First-principles data

Formula & Space group & Case & Functional & Remark & Result \\
\hline
Zr₂CrFe₃ & P6₃/mmc, hexagonal & - & r²SCAN with spin–orbit coupling & - & magnetic anisotropy constant 1.09 MJ/m³; magnetic anisotropy energy 0.15 meV per magnetic atom \\
CeAlH6 & R-3 & - & r²SCAN & - & volume 9.2 Å³ per atom \\
BaMg₅Sb₄ & P3̄m1, trigonal & positive charge carriers (holes) & r²SCAN with spin–orbit coupling & The undoped crystal's own electrons and holes change the coefficient by 10 μV/K or more up to 10¹⁸ per cm³ at 600 K and up to 10¹⁹ at 900 K, and the second set's often at heavier doping and lower temperature too. Those values, of which some even have their sign reversed, hang on the gap, and on giving electrons and holes the same relaxation time. r2SCAN usually makes a gap too narrow. HSE06 gives these bands a gap of 0.65 eV & Seebeck coefficient at 900 K (doping 1e+18 per cm³) -36 μV/K \\
Ta2Ir2InSb & I-42d & - & r²SCAN & - & quadrupole coupling size (Ir) 161 MHz; highest NQR line (Ir) 91.4 MHz \\
A15 Cr₃Ir & - & neutral Ir-site vacancy (VIr), μ_Ir at the Ir-rich limit & r²SCAN & - & formation energy 3.35 eV \\
1T-TaSe₂ & - & - & r²SCAN+rVV10 & - & daylight through a 10 nm film 59 % \\
CeTcIrSi2 & I-4m2 & - & r²SCAN & - & field gradient Vzz (Ir) 16.6 ×10²¹ V/m²; field gradient's asymmetry (Ir) 0.00 \\
IrAg₂Zn₈ & Immm, orthorhombic & - & r²SCAN & - & field gradient Vzz (Ir) -5.98 ×10²¹ V/m²; field gradient's asymmetry (Ir) 0.43; quadrupole coupling size (Ir) 118 MHz; highest NQR line (Ir) 60.8 MHz \\
La₃AlO & Cmcm, orthorhombic & - & r²SCAN+rVV10 & - & formation energy -1.39 eV per atom \\
β-Ga₂O₃ & - & substitutional Zr impurity at the Ga site (ZrGa), Wyckoff position 4i (0.34, 0, 0.19) & r²SCAN with HSE06 band edges & further charges may be stable & transition level above valence band (+1/0) 4.15 eV \\
ordered In₀.₅Ga₂.₅As₂ & R3m, rhombohedral & mobile electrons & HSE06 with spin–orbit coupling & - & highest power factor over relaxation time (600 K) 0.34 ×10¹⁰ W/(m K² s) \\
La₂IrAgC & P4/mmm, tetragonal & 193Ir Mössbauer effect & r²SCAN & - & quadrupole splitting (Ir) -10.64 mm/s; field gradient Vzz (Ir) -69.0 ×10²¹ V/m²; field gradient's asymmetry (Ir) 0.00 \\
NaHgAuSe₂ & Pccm, orthorhombic & - & r²SCAN+rVV10 & - & quadrupole coupling size (Hg) 108 MHz; highest NQR line (Hg) 54.2 MHz; field gradient Vzz (Au) -54.6 ×10²¹ V/m²; field gradient's asymmetry (Au) 0.01; quadrupole coupling size (Au) 722 MHz; highest NQR line (Au) 361 MHz \\
Sr2ZrIrO6 & Fm-3m & - & r²SCAN & - & states at Fermi level with spin-orbit coupling 0.24 per eV per atom \\
Ba3Sr2As3 & P63/mcm & - & r²SCAN+rVV10 & - & hole mass (in the ab plane) 1.4 m_e; hole mass (along c) 2.8 m_e \\
Al0.125Ga0.875N/In0.25Al0.75N on GaN(0001) & - & - & HSE06 with spin–orbit coupling & the electron barrier from the first layer into the second missed its lab check & electron barrier from the first layer into the second -0.111 eV \\
Ho6RhBi2 & P-62m & - & r²SCAN+rVV10 & - & field gradient Vzz (Rh) 11.7 ×10²¹ V/m²; field gradient's asymmetry (Rh) 0.00; field gradient Vzz (Bi) -6.30 ×10²¹ V/m²; field gradient's asymmetry (Bi) 0.00; quadrupole coupling size (Bi) 64.3 MHz; highest NQR line (Bi) 10.7 MHz \\
cristobalite-type BAsO₄ & - & B interstitial (Bᵢ) & r²SCAN with HSE06 band edges & further charges may be stable & unpaired electrons (charge +1) 0.00; unpaired electrons (charge 0) 1; unpaired electrons (charge -1) 0.00 \\
Sc3Ni4Si4 & Immm & - & r²SCAN & - & lowest plasmon 17.48 eV; width of hyperbolic range 0.00 eV \\
Au2ZnSn & Pmmn & 197Au Mössbauer spectrum & r²SCAN & - & quadrupole splitting (Au) 2.15 mm/s; field gradient Vzz (Au) 17.7 ×10²¹ V/m²; field gradient's asymmetry (Au) 0.98 \\
Sc₂IrGe₂ & P4/mbm, tetragonal & - & r²SCAN & - & field gradient Vzz (Ir) -1.10 ×10²¹ V/m²; field gradient's asymmetry (Ir) 0.00 \\
SrNiIrGe2 & I-4m2 & - & r²SCAN & - & field gradient Vzz (Ir) -7.23 ×10²¹ V/m²; field gradient's asymmetry (Ir) 0.00; quadrupole coupling size (Ir) 143 MHz; highest NQR line (Ir) 71.4 MHz \\
ZnSnSb₂(100) on top of GaSb(100), coincidence cell 2 & - & - & r²SCAN+rVV10 with dielectric-dependent hybrid r²SCAN band edges & not checked against measurements & valence offset (film less substrate) 0.07 eV; conduction offset (film less substrate) -0.18 eV \\
CuAuO₂ & P6₃/mmc, hexagonal & - & r²SCAN & - & quadrupole coupling size (Au) 313 MHz; highest NQR line (Au) 156 MHz \\